When CH3CH2I* → CH3CHI* + H* on Ir(111) already carrying 2.9 × 10¹⁴ CH2CHCH2/cm² (slab area 1.03 × 10⁻¹⁴ cm² per cell) is calculated with harmonic transition-state theory on RPBE//rev-vdW-DF2 (remark: the layer rearranges into a higher form than its reference, and a lower one may exist; the reactant is unbound in this method, so this means little), the log10 of the forward rate constant in s⁻¹ (200 °C) is -1.5, the log10 of the forward rate constant in s⁻¹ (300 °C) is 0.9 and the log10 of the forward rate constant in s⁻¹ (400 °C) is 2.5.